r2SCAN+rVV10 gives C12H24Br2FeN24O6 (space group P-1) a shear modulus of 10.9 GPa, a Young's modulus (Y) of 28.6 GPa, a Poisson's ratio of 0.31, a theoretical density of 2.00 g/cm³, a B of 19.1 GPa and a universal anisotropy index A^U of 6.5. r2SCAN gives Cu4Sc3Ge4 (space group Immm) a shear modulus of 72.2 GPa, a Young's modulus (Y) of 180 GPa, a Poisson's ratio of 0.25, a theoretical density of 6.52 g/cm³, a B of 118 GPa and a universal anisotropy index A^U of 0.10. r2SCAN predicts that Au2AgHf (space group Pmmn) has a shear modulus of 47.3 GPa, a Young's modulus (Y) of 129 GPa, a Poisson's ratio of 0.36, a theoretical density of 15.7 g/cm³, a B of 154 GPa and a universal anisotropy index A^U of 0.71. r2SCAN predicts that AlFeZr (space group Imma) has a shear modulus of 86.2 GPa, a Young's modulus (Y) of 208 GPa, a Poisson's ratio of 0.21, a theoretical density of 5.95 g/cm³, a B of 119 GPa and a universal anisotropy index A^U of 0.13. r2SCAN predicts that IrNi3Y2As4 (space group P-4m2) has a shear modulus of 37.4 GPa, a Young's modulus (Y) of 103 GPa, a Poisson's ratio of 0.38, a theoretical density of 8.57 g/cm³, a B of 141 GPa and a universal anisotropy index A^U of 0.73. r2SCAN gives ZnPt9Nb2 (space group P4/mmm) a shear modulus of 103 GPa, a Young's modulus (Y) of 271 GPa, a Poisson's ratio of 0.32, a theoretical density of 18 g/cm³, a B of 252 GPa and a universal anisotropy index A^U of 0.28. r2SCAN gives GaLaSr (space group Pnma) a shear modulus of 16.0 GPa, a Young's modulus (Y) of 41.0 GPa, a Poisson's ratio of 0.28, a theoretical density of 4.97 g/cm³, a B of 28.0 GPa and a universal anisotropy index A^U of 1.7. r2SCAN predicts that Cu6ZnIn (space group Pmm2) has a shear modulus of 39.1 GPa, a Young's modulus (Y) of 107 GPa, a Poisson's ratio of 0.37, a theoretical density of 9.06 g/cm³, a B of 137 GPa and a universal anisotropy index A^U of 0.77. r2SCAN gives Zr2CN (space group P4/mmm) a shear modulus of 184 GPa, a Young's modulus (Y) of 443 GPa, a Poisson's ratio of 0.20, a theoretical density of 6.89 g/cm³, a B of 249 GPa and a universal anisotropy index A^U of 0.04. r2SCAN gives HfScMgS4 (space group Imma) a shear modulus of 27.1 GPa, a Young's modulus (Y) of 73.3 GPa, a Poisson's ratio of 0.35, a theoretical density of 4.17 g/cm³, a B of 81.8 GPa and a universal anisotropy index A^U of 0.45. r2SCAN+rVV10 predicts that Bi3In5 (space group I4/mcm) has a shear modulus of 7.7 GPa, a Young's modulus (Y) of 22.0 GPa, a Poisson's ratio of 0.42, a theoretical density of 8.85 g/cm³, a B of 47.6 GPa and a universal anisotropy index A^U of 2.0. r2SCAN gives In5La4Sr (space group P4/mmm) a shear modulus of 20.9 GPa, a Young's modulus (Y) of 54.3 GPa, a Poisson's ratio of 0.30, a theoretical density of 6.42 g/cm³, a B of 45.6 GPa and a universal anisotropy index A^U of 2.8.